compound & symmetry & method & remark & ΔHf [eV atom⁻¹] & observed \\
\hline
CsLiBr2 & Immm & PET-OMAD-S (machine-learned potential) & - & -1.78 & - \\
scheelite-type ZrGeO4 & - & GGA-PBEsol & - & -2.69 & - \\
Lu2Cu2In & P4/mbm & r²SCAN+SOC & doubtful: it includes the strain energy of another functional's geometry & -0.44 & - \\
CuAl2Se4 & I-42m & LDA & doubtful: it includes the strain energy of another functional's geometry & -0.59 & - \\
BeHg2S3 & Cmc2_1 & r²SCAN & - & -0.51 & - \\
CaThI6 & C2/m & r²SCAN & doubtful: it includes the strain energy of another functional's geometry & -1.74 & - \\
NiSe & P6_3/m & MACE-MPA-0 (machine-learned potential) & - & -0.24 & NiSe (phase not stated): formation enthalpy -14.1 kcal/mol (298 K) \\
NbMn2S6 & C2/m & rVV10 & - & -0.84 & - \\